Formula & System & Method & Remark & Result \\
\hline
reaction Ir(MeCp)(cod)* → Ir(cod)* + (MeCp)* on Ir(111) precovered with 0.6 (MeCp) per nm² & 1.61 nm² cell, cod: 1,5-cyclooctadiene & rev-vdW-DF2 & the saddle is mainly another motion than the bond's breaking & Ir-C distance in the transition state (breaking bond) 2.27 Å; magnitude of the transition state's imaginary frequency (rigid slab) 60 cm-1; net Bader charge on the adsorbate in the transition state 0.32 e; zero-point correction to the forward barrier -0.13 eV \\
the reaction Ir(C2H4)2(Cp)* + H* → Ir(C2H4)2* + CpH* on Al/Ir-terminated IrAl(110) & - & rev-vdW-DF2 & DFT didn't follow the whole path & Ir-C distance in the transition state (breaking bond) 2.12 Å; C-H distance in the transition state (forming bond) 2.31 Å; magnitude of the transition state's imaginary frequency (rigid slab) 122 cm-1; net Bader charge on the adsorbate in the transition state -0.50 e; zero-point correction to the forward barrier 0.05 eV \\